Calculated properties

A Vac_O center in rutile tin dioxide (total magnetization (μB): 0 for q = +2, 1 for q = +1) was studied in HISS (remark: such barriers missed their lab check, and real ones can be far lower), where its hole capture barrier Eb (classical, CCD, initial charge state q = +1) equals 1.05 eV.